* NH2 adsorbed on Ir(111) precovered with 2.5 Me-amd per nm², 1.61 nm² cell, Me-amd: N,N'-dimethylacetamidinate: optB88-vdW//rev-vdW-DF2 (remark: the same calculation in rev-vdW-DF2 missed its lab check on clean surfaces; the clean surface's cell may differ in width) adsorption energy penalty vs. the clean surface (positive = weaker binding) 0.30 eV